Task: estimate the GFN1-xTB (tight binding) result for CuPt-ordered InP0.5As0.5 (#160) (+2% (0001) biaxial strain).
Answer: volume 27.8 Å³ per atom